DFT results

Within HSEsol, a (112̄0)-oriented InSbSe₂ surface in R3̄m, No. 166 (film 6.2 angstroms in thickness) is found to have a theoretical Eg of 0.0 eV.
Within HSE, a niobium substitutional on titanium (NbTi) (site 1 of 2) in Ti₃Pt₃GeSi₂ in Imm2, No. 44 (1-in-12 replacement) is found to have a theoretical largest energy gap near the Fermi level of 1.443 eV and a theoretical E_LUMO − E_HOMO of 0.000 eV.
Within r²SCAN, Pt₉In₂Bi in P4/mmm, No. 123 is found to have a mean density of states in a window of roughly ±0.4 eV centred on EF of 0.473 states/eV per atom.
Within GGA-PBEsol, a (100)-oriented LaRhSi₂ surface in P2₁/m, No. 11 (film 8.8 angstroms in thickness) is found to have a work function φ of 2.9 eV.
Within GGA-PBEsol, Mg4La2IrRh in Amm2 is found to have a volume per atom of 22 Å^3/atom.
The (111) surface of Fe in Fm-3m (5.9 Å film) was studied in LDA (remark: doubtful), where its net magnetic moment μ equals 0.0 μB/atom.
a (100)-oriented NdOBr surface in P4/nmm, No. 129 (film 4.0 angstroms in thickness) was studied in r²SCAN, where its net magnetic moment μ equals 1.0 μB/atom.
Ti₂NbPd in P4/mmm, No. 123 was studied in HSE (remark: doubtful: it includes the strain energy of another functional's geometry), where its formation energy per atom equals -0.4 eV per atom.
Ir₃Co₄ in I4/mmm, No. 139 was studied in r²SCAN, where its volume per atom equals 12 Å^3/atom.
Within r2SCAN+SOC, a neutral missing tin atom (VSn) in ZrCu₂Sn in P6₃/mmc, No. 194 (32-atom cell, chemical potentials of the pure elements) (remark: doubtful: it includes the strain energy of another functional's geometry) is found to have a formation enthalpy of 2.2 eV.
FeCoPd₂Ni₅ in Cm, No. 8 was studied in PET-OMat-S (machine-learned potential), where its volume per atom equals 12 Å^3/atom.
A zinc substitutional on germanium (ZnGe) in CuAl2-type FeGe₂ (1-in-16 replacement) was studied in PBEsol+DMFT, where its largest long-lived d-shell local moment in the paramagnetic state equals 0.996 μ_B and its highest instantaneous on-site magnetic moment of the d electrons equals 1.924 μ_B.
Within HSE, a neutral native silicon interstitial (Siᵢ) in MgRuSi₄ in Fmmm, No. 69 (24-atom cell, chemical potentials of the pure elements) (remark: doubtful: it includes the strain energy of another functional's geometry) is found to have a formation enthalpy of 2.3 eV.
Within r2SCAN+D3(BJ)-ATM, a neutral N vacancy in Zr6N2O in Pnnm (36-atom cell) is found to have a mean density of states in a window of roughly ±0.4 eV centred on EF of 0.636 states/eV per atom.
The (101) surface of Ta5Nb4Ru in P4/mmm (9.5 Å film) was studied in r²SCAN, where its surface energy equals 2.7 J/m².
Within r2SCAN+SOC, a neutral missing lanthanum atom (VLa) (next to 4 As and 2 Se) in La₄As₃Se in P2/c, No. 13 (32-atom simulation cell) is found to have a mean density of states in a window of roughly ±0.4 eV centred on EF of 0.164 states/eV per atom.